Calculated properties

Na₆PbO₅ in I4mm
functional: HSE06 hybrid DFT
calculated smallest direct gap: 2.499 eV